Calculated properties

Task: estimate the GGA-PBE result for zinc metastannate in P2/c, #13 (-3% biaxial strain in (001), no Poisson relaxation).
Answer: softest optical mode frequency at q = 0 (negative if unstable) 34.67 cm-1

Q: What does GGA-PBEsol give for Cs₃AgO in P6₃/mmc, #194?
A: The softest optical mode frequency at q = 0 (negative if unstable) is 21.80 cm-1, the average high-frequency dielectric constant is 5.446 and the n∞ (orientational average) is 2.334.